The etch step (*O)2SiF2 + HF(g) → (*O)SiF3 + *OH (HF breaking the Si-O back bond; once the site has reacted with 1 HF) on a-SiO2 (1.4 free OH nm⁻²) (reacting Si: initial d(Si-F) = 1.58, 1.58 Å, d(Si-O) = 1.59, 1.61 Å, 1.59 Å bond broken, 1.45 nm² supercell) was studied in rev-vdW-DF2//r2SCAN+rVV10 (remark: not checked against measurements; one patch of a glass that a learned potential made; one site of one small amorphous model; the surface is metastable, as it has a lower form), where its E_ads = E(surface + reactant) − E(surface) − E(reactant) equals -0.48 eV. The etch step CH3F(g) → CH3 (on 1 As) + F (on 1 In) (CH3F breaking its C-F bond) on bare InAs(110) (1.57 nm² cell) was studied in RPBE//r2SCAN+rVV10 (remark: not checked against measurements), where its E_ads = E(surface + reactant) − E(surface) − E(reactant) equals 0.00 eV and its reaction energy ΔE_r (product relative to isolated reactants) equals -0.71 eV. Within r2SCAN+rVV10, the reaction NH3(g) + H* → NH2* + H2(g) (exchange with a surface group; the two bonds swap partners) at a surface Si atom on H-covered 4H-SiC(11-20) (1.07 nm² cell) (remark: not checked against measurements) is found to have an E(pre-reaction complex) − E(surface) − E(gas-phase reactant) of -0.18 eV, an energy of the separated products relative to the separated reactants of -0.41 eV, an energy of the adsorbed products relative to the separated reactants, prior to desorption of -0.46 eV and an energy of desorption of the volatile reaction product of 0.04 eV. Within r2SCAN+rVV10, the etch step (*Ge)SiCl3 + H(g) → *Ge• + SiHCl3(g) (H• breaking the last Si-Ge back bond, from the Si side; once the site has reacted with 2 Cl2) on (2×1)-reconstructed Si0.5Ge0.5(100) surface with each dimer atom terminated by one chlorine atom (at a site with one Si that starts bonded to Cl at 2.07, Cl at 2.07, Cl at 2.08, Cl at 2.69 and Ge at 2.55 Å, whose 2.55 Å bond breaks, 1.22 nm² cell) (remark: not checked against measurements; includes the strain of a crowded layer; one random arrangement of the alloy) is found to have an E_ads = E(surface + reactant) − E(surface) − E(reactant) of -0.06 eV and a rxn energy (sep. reactants → sep. products, best site found) of -3.65 eV. The etch step (*Si)2(*SiCl)SiCl + H(g) → (*Si)(*SiCl)SiHCl + *Si• (H• breaking the Si-Si back bond) on Si(100)-(2×1), with one Cl on each dimer atom (1.18 nm² cell) was studied in HSE06-D3(BJ)//r2SCAN+rVV10 with a ωB97M-V cluster correction (remark: not checked against measurements), where its E_ads of the reactant prior to reaction (more negative = stronger binding) equals 0.00 eV and its ΔE from the separated reactants to the product equals -0.87 eV. The ligand transfer F* + TiCl4 → Cl* + TiFCl3, which hands Cl to a top Sn atom (originally bonded to 6 F; already with 2 Cl in place of as many F) on SnF4(001) (1.65 nm² cell) was studied in RPBE//r2SCAN+rVV10 (remark: not checked against measurements), where its E_ads of the reactant prior to reaction (more negative = stronger binding) equals 0.39 eV, its net reaction energy including product desorption, relative to the separated reactants equals -0.02 eV, its ΔE_rxn (separated reactants → adsorbed products, before desorption) equals 0.92 eV and its energy to desorb the gaseous product equals -0.94 eV. The reaction O-H* + AlHMe2 → O-AlMe2* + H2 (first ligand exchange) on hydroxylated monoclinic HfO2 (-111) with terminal and bridging OH densities of 2.3 and 2.3 nm⁻² respectively (lateral cell size 1.31 nm²) was studied in RPBE//r2SCAN+rVV10 (remark: not checked against measurements), where its E(pre-reaction complex) − E(surface) − E(gas-phase reactant) equals -1.13 eV, its energy of the separated products relative to the separated reactants equals -2.11 eV, its energy of the adsorbed products relative to the separated reactants, prior to desorption equals -2.05 eV and its energy of desorption of the volatile reaction product equals -0.06 eV. The etch step (*N)2SiF2 + SF4(g) → (*N)SiF3 + *N(SF3) (SF4 breaking the Si-N back bond; once the site has reacted with 1 HF; the site also has a dative bond to *NH2) on β-phase Si3N4 (0001) surface functionalized with NH2 at 6.0 groups/nm² and NH at 6.0 groups/nm² (1.50 nm² slab model) was studied in r2SCAN+rVV10 (remark: not checked against measurements), where its E_ads = E(surface + reactant) − E(surface) − E(reactant) equals -0.76 eV and its reaction energy ΔE_r (product relative to isolated reactants) equals 0.24 eV. Within HSE06-D3(BJ)//r2SCAN+rVV10 with a CCSD(T) cluster correction, the etch step (*C)3CH + HCl(g) → (*C)3CCl + H2(g) (HCl replacing H) on diamond(111) fully capped with H (one H per top C, 1.0 ML) (0.88 nm² slab model) (remark: not checked against measurements) is found to have an E_ads = E(surface + reactant) − E(surface) − E(reactant) of -0.14 eV, an energy of the separated products relative to the separated reactants of 0.65 eV, a ΔE (separated reactants → adsorbed products) of 0.59 eV and an E_des of the gaseous product of 0.06 eV. Within RPBE//r2SCAN+rVV10, the ligand transfer F* + SiCl4 → Cl* + SiFCl3, which hands Cl to the added Zn atom (originally bonded to 5 F) on ZnF2(110) with a single ZnF2 unit added (A = 1.65 nm² per surface cell) (remark: not checked against measurements) is found to have an E_ads of the reactant prior to reaction (more negative = stronger binding) of 0.39 eV, a ΔE_rxn (separated reactants → adsorbed products, before desorption) of -0.64 eV and an E_rxn for the most stable form of the surface found, isolated reactants to isolated products of -0.79 eV. The reaction GeCl2(g) + H* → GeHCl2* (insertion in a surface bond) at a surface Ge atom on H-covered Ge(001)-2×1 (2.56 nm² cell) was studied in ωB97M-V//r2SCAN+rVV10 (remark: not checked against measurements), where its adsorption energy before reaction, E(adsorbed) − E(separated) equals -0.67 eV and its ΔE_rxn from the separated reactants to the product equals -1.04 eV. Within r2SCAN+rVV10, the ligand transfer F* + GaCl3 → Cl* + GaFCl2, which hands Cl to a top Mg atom (originally bonded to 5 F) on MgF2(110) (A = 1.58 nm² per surface cell) (remark: not checked against measurements) is found to have an E_ads of the reactant prior to reaction (more negative = stronger binding) of -1.84 eV. Within RPBE//r2SCAN+rVV10, the etch step HF(g) → F (on 1 Ga) + H (on 1 Sb) (HF splitting its H-F bond, starting over Ga and Sb) on clean GaSb(110) surface (1.58 nm² slab model) (remark: not checked against measurements) is found to have an E_ads = E(surface + reactant) − E(surface) − E(reactant) of -0.17 eV and a reaction energy ΔE_r (product relative to isolated reactants) of -0.13 eV. Within r2SCAN+rVV10, the reaction O-Ta(NMe2)4* + H2O → O-Ta(NMe2)3(OH)* + HNMe2 (co-reactant's ligand exchange; following O-H* + Ta(NMe2)5 → O-Ta(NMe2)4* + HNMe2; the grafted Ta is bonded to two O of the surface) on hydroxylated monoclinic ZrO2(001), with 7.5 bridging OH per nm² (lateral cell size 1.07 nm²) (remark: not checked against measurements) is found to have an E(pre-reaction complex) − E(surface) − E(gas-phase reactant) of -0.76 eV, an energy of the separated products relative to the separated reactants of -0.65 eV and an E_rxn at the preferred site among those considered (non-interacting reactants to non-interacting products) of -1.41 eV. The reaction PH3(g) → PH2* + H* (dissociative adsorption; PH2 goes to the Ga atom and H to the As atom) at two bonded surface atoms (bare Ga and bare As) on clean (110) surface of GaAs strained in-plane by +1.5% (lateral cell area of 1.39 nm²) was studied in RPBE//r2SCAN+rVV10 (remark: not checked against measurements), where its adsorption energy before reaction, E(adsorbed) − E(separated) equals -0.20 eV and its ΔE_rxn from the separated reactants to the product equals -0.01 eV. Within HSE06-D3(BJ)//r2SCAN+rVV10, the reaction Si2Cl6 → SiCl3* + SiCl3* (dissociative adsorption; SiCl3 = trichlorosilyl) on bare wurtzite ZnO(10-10) (1.34 nm² cell) (remark: not checked against measurements) is found to have an adsorption energy before reaction, E(adsorbed) − E(separated) of -2.50 eV and a ΔE_rxn from the separated reactants to the product of -3.19 eV. Within HSE06-D3(BJ)//r2SCAN+rVV10, the reaction NH3(g) + C2H5* → NH2* + C2H6(g) (exchange with a surface group; the molecule's H atom bonds to the surface group's C atom, and the rest of the molecule stays on the surface) at a surface Al atom on AlN(10-10) slab, otherwise clean (a neighbouring N is H-terminated, 1.23 nm² supercell) (remark: not checked against measurements) is found to have an E(pre-reaction complex) − E(surface) − E(gas-phase reactant) of -2.04 eV, an energy of the separated products relative to the separated reactants of -0.98 eV, an energy of the adsorbed products relative to the separated reactants, prior to desorption of -1.50 eV and an energy of desorption of the volatile reaction product of 0.52 eV. Within r2SCAN+rVV10, the etch step Br2(g) → Br (on 1 Al) + Br (on 1 O), with the surface's O-Al formed (Br2 breaking its Br-Br bond) on clean (0001) face of α-phase Al2O3 (1.37 nm² slab model) (remark: not checked against measurements) is found to have an E_ads = E(surface + reactant) − E(surface) − E(reactant) of -0.78 eV and a reaction energy ΔE_r (product relative to isolated reactants) of -0.62 eV. The reaction O-AlMe(OiPr)* + H2O → O-Al(OH)(OiPr)* + CH4 (co-reactant's ligand exchange; following O-H* + AlMe2(OiPr) → O-AlMe(OiPr)* + CH4; the grafted Al is bonded to one O and one OH of the surface) on La2O3 (0001) (hexagonal, hydroxylated, 10.0 OH/nm²) (lateral cell area of 1.20 nm²) was studied in HSE06-D3(BJ)//r2SCAN+rVV10 (remark: not checked against measurements), where its adsorption energy before reaction, E(adsorbed) − E(separated) equals -0.76 eV, its overall reaction energy, from separated reactants to separated products equals -1.50 eV, its ΔE_rxn from the separated reactants to the adsorbed products, prior to desorption equals -1.73 eV and its desorption energy of the volatile product equals 0.23 eV. Within rev-vdW-DF2//r2SCAN+rVV10, the reaction H2S → SH* + H* (dissociative adsorption) on (110) face of tungsten with 0.5 monolayer of atomic oxygen in a (2×1) superstructure on threefold-coordinated hollow sites (lateral cell area of 1.13 nm²) (remark: not checked against measurements) is found to have an adsorption energy before reaction, E(adsorbed) − E(separated) of -0.70 eV, a ΔE_rxn from the separated reactants to the product of -1.87 eV and a reaction energy for the lowest-energy site found, from separated reactants to product of -1.93 eV. Within RPBE//r2SCAN+rVV10, the reaction OH* + EtOH → OEt* + H2O (surface group's replacement) on a-InGaZnO4 at a surface coverage of 6.9 OH/nm² (lateral cell size 1.16 nm²) (remark: not checked against measurements; one patch of a glass that a learned potential made) is found to have an E(pre-reaction complex) − E(surface) − E(gas-phase reactant) of 0.29 eV, an energy of the separated products relative to the separated reactants of 0.45 eV, an E_rxn at the preferred site among those considered (non-interacting reactants to non-interacting products) of 0.39 eV, an energy of the adsorbed products relative to the separated reactants, prior to desorption of 0.38 eV and an energy of desorption of the volatile reaction product of 0.07 eV. Within RPBE//r2SCAN+rVV10, the etch step COF2(g) → COF (on 1 Ga and 1 O) + F (on 2 Ga), with the surface's Ga-O parted (COF2 breaking its C-F bond) on clean (010)-oriented β-Ga2O3 surface (1.37 nm² slab model) (remark: not checked against measurements; the surface is metastable, as it has a lower form) is found to have an E_ads = E(surface + reactant) − E(surface) − E(reactant) of 0.02 eV and a reaction energy ΔE_r (product relative to isolated reactants) of -2.53 eV. Within rev-vdW-DF2//r2SCAN+rVV10, the reaction NH3(g) + CH3* → NH2* + CH4(g) (exchange with a surface group; the molecule's H atom bonds to the surface group's C atom, and the rest of the molecule stays on the surface) at a surface In atom on otherwise uncovered (10-10) surface of InN (with an H-terminated N neighbour, 1.61 nm² supercell) (remark: not checked against measurements) is found to have an adsorption energy before reaction, E(adsorbed) − E(separated) of -1.36 eV, an overall reaction energy, from separated reactants to separated products of -0.66 eV and a ΔE_rxn from the separated reactants to the adsorbed products, prior to desorption of -0.51 eV. Within rev-vdW-DF2//r2SCAN+rVV10, the reaction H2O → OH* + H* (dissociative adsorption) on adsorbate-free Ti(0001) (lateral cell area of 1.19 nm²) (remark: not checked against measurements; its electronic state is in doubt; r2SCAN+rVV10's magnetism here may be an artefact) is found to have an adsorption energy before reaction, E(adsorbed) − E(separated) of -0.83 eV, a ΔE_rxn from the separated reactants to the product of -3.44 eV and a reaction energy for the lowest-energy site found, from separated reactants to product of -3.85 eV. The reaction GaCl3(g) → GaCl2* + Cl* (dissociative adsorption; GaCl2 goes to the P atom and Cl to the In atom) at two top atoms that face each other across a trough (bare In and bare P) on bare InP(110) (lateral cell area of 1.47 nm²) was studied in r2SCAN+rVV10 (remark: not checked against measurements), where its adsorption energy before reaction, E(adsorbed) − E(separated) equals -2.54 eV and its reaction energy for the lowest-energy site found, from separated reactants to product equals -0.82 eV. The ligand transfer F* + SiCl2(CH3)2 → Cl* + SiFCl(CH3)2, which hands Cl to the added Ga atom (originally bonded to 6 F) on GaF3(01-12) with a single GaF3 unit added (A = 2.01 nm² per surface cell) was studied in ωB97M-V//r2SCAN+rVV10 (remark: not checked against measurements), where its E_ads of the reactant prior to reaction (more negative = stronger binding) equals -1.03 eV, its ΔE_rxn (separated reactants → adsorbed products, before desorption) equals -0.41 eV and its E_rxn for the most stable form of the surface found, isolated reactants to isolated products equals -0.81 eV. Within r2SCAN+rVV10, the ligand transfer O* + Hhfac → O-H* + hfac*, which hands hfac to a top Ti atom (originally bonded to 5 O) on (110)-oriented rutile TiO2 with a bare surface (A = 1.15 nm² per surface cell) (remark: not checked against measurements; sensitive to the slab's thickness) is found to have an E_ads of the reactant prior to reaction (more negative = stronger binding) of -1.32 eV, a ΔE from the separated reactants to the product of -1.39 eV and a ΔE_rxn from separated reactants to product, lowest-energy surface structure found of -2.25 eV. Within HSE06-D3(BJ)//r2SCAN+rVV10, the reaction SbH3(g) → SbH2* + H* (dissociative adsorption; SbH2 goes to the Sn atom and H to the Ge atom) at the two atoms of one dimer (bare Ge and bare Sn) on otherwise hydrogen-terminated Ge(001) 2x1 surface (lateral cell area of 2.56 nm²) (remark: not checked against measurements) is found to have an adsorption energy before reaction, E(adsorbed) − E(separated) of -1.00 eV and a reaction energy for the lowest-energy site found, from separated reactants to product of -2.05 eV. Within ωB97M-V//r2SCAN+rVV10, the reaction NH3(g) + CH3* → NH2* + CH4(g) (exchange with a surface group; the molecule's H atom bonds to the surface group's C atom, and the rest of the molecule stays on the surface) at a surface Ga atom on otherwise clean In0.25Ga0.75N(10-10) (a neighbouring N bears H, 1.39 nm² cell) (remark: not checked against measurements; one random arrangement of the alloy) is found to have an adsorption energy before reaction, E(adsorbed) − E(separated) of -1.57 eV, an overall reaction energy, from separated reactants to separated products of -0.37 eV, a ΔE_rxn from the separated reactants to the adsorbed products, prior to desorption of -0.66 eV and a desorption energy of the volatile product of 0.29 eV. Within ωB97M-V//r2SCAN+rVV10, the ligand transfer F* + SiHCl(CH3)2 → Cl* + SiHF(CH3)2, which hands Cl to a top Hf atom (originally bonded to 6 F) on non-crystalline HfOF2 (A = 1.39 nm² per surface cell) (remark: not checked against measurements; one site of one small amorphous model) is found to have an E_ads of the reactant prior to reaction (more negative = stronger binding) of -1.02 eV, a net reaction energy including product desorption, relative to the separated reactants of -0.13 eV, a ΔE_rxn (separated reactants → adsorbed products, before desorption) of -0.86 eV and an energy to desorb the gaseous product of 0.73 eV. Within RPBE//r2SCAN+rVV10, the reaction O-H* + Ga(NMe2)3 → O-Ga(NMe2)2* + HNMe2 (first ligand exchange) on hydroxylated bixbyite In2O3(111) (3.4 bridging OH nm⁻²) (lateral cell area of 1.78 nm²) (remark: not checked against measurements; a more strongly bound state lies off this path) is found to have an adsorption energy before reaction, E(adsorbed) − E(separated) of 0.10 eV. Within HSE06-D3(BJ)//r2SCAN+rVV10, the ligand transfer F* + In(CH3)3 → CH3* + InF(CH3)2, which hands CH3 to a top Hf atom (originally bonded to 6 F) on HfF4(100) (A = 1.52 nm² per surface cell) (remark: not checked against measurements) is found to have an E_ads of the reactant prior to reaction (more negative = stronger binding) of -0.93 eV, a net reaction energy including product desorption, relative to the separated reactants of 0.97 eV, a ΔE_rxn (separated reactants → adsorbed products, before desorption) of -0.94 eV and an energy to desorb the gaseous product of 1.91 eV.